First-principles data

With DFT (PBEsol), we obtain for hcp Cu (P63/mmc) (+3% biaxial strain in the (0001) plane) (remark: without LO-TO splitting) a highest optical phonon frequency at Γ of 262 1/cm. With DFT (PBEsol), we obtain for Ca3Cu2Be2P4 (P-3m1, no. 164) (remark: without LO-TO splitting) a highest optical phonon frequency at Γ of 521 1/cm. With DFT (PBEsol), we obtain for GaAl2As3 (P3m1) (on the lattice of GaAl2P3) (remark: without LO-TO splitting) a highest optical phonon frequency at Γ of 420 1/cm. Calculations on Co3Ni4 (R3, no. 146) with MEAM (force field) (remark: without LO-TO splitting) yield a highest optical phonon frequency at Γ of 306 1/cm. With MACE-MPA-0 (machine-learned potential), we obtain for Ti3TaCo4Si4 (Pmm2) (remark: without LO-TO splitting) a highest optical phonon frequency at Γ of 439 1/cm. With PET-OMat-S (machine-learned potential), we obtain for Ti5Ni3 (Im-3m, no. 229) (remark: without LO-TO splitting) a highest optical phonon frequency at Γ of 254 1/cm. With DFT (PBEsol), we obtain for LiNbRuPb (F-43m, no. 216) (remark: without LO-TO splitting) a highest optical phonon frequency at Γ of 394 1/cm. With PET-OMat-S (machine-learned potential), we obtain for Sc4Fe3Pd (Cmmm, no. 65) (remark: doubtful: it relaxed to a cell whose proportions differ from the given one's by over 8%; without LO-TO splitting) a highest optical phonon frequency at Γ of 290 1/cm. Calculations on Cs2HfO3 (P21/c, no. 14) with DFT (PBEsol) (remark: without LO-TO splitting) yield a highest optical phonon frequency at Γ of 770 1/cm. Calculations on Cs2US4 (I4/mmm, no. 139) with HSE06 hybrid DFT (remark: without LO-TO splitting) yield a highest optical phonon frequency at Γ of 373 1/cm. Calculations on BaZn2Si (P63/mmc, no. 194) with DFT (PBEsol) (remark: without LO-TO splitting) yield a highest optical phonon frequency at Γ of 246 1/cm. Calculations on K2ZnCoH6 (P-3m1) with DFT (PBEsol) (remark: without LO-TO splitting) yield a highest optical phonon frequency at Γ of 1564 1/cm. With r2SCAN meta-GGA, we obtain for CaZnSeTe (R3m, no. 160) (remark: without LO-TO splitting) a highest optical phonon frequency at Γ of 249 1/cm. With MACE-MPA-0 (machine-learned potential), we obtain for Ta4Pd (I4/m, no. 87) (remark: without LO-TO splitting) a highest optical phonon frequency at Γ of 146 1/cm. Calculations on IrCo2Cu2Al (Imm2, no. 44) with PET-OMat-S (machine-learned potential) (remark: without LO-TO splitting) yield a highest optical phonon frequency at Γ of 346 1/cm. With GAM, we obtain for MoNi3 (P63/mmc, no. 194) (remark: without LO-TO splitting) a highest optical phonon frequency at Γ of 274 1/cm.